Calculated properties

Formula & Symmetry & Functional & Minimum optical phonon frequency ω$_{min}$ at the Γ point (imaginary modes negative) [cm-1] \\
\hline
rhombohedral AlC$_{3}$HfTa$_{2}$ & R3m & PET-OMat-S (machine-learned potential) & 79.17 \\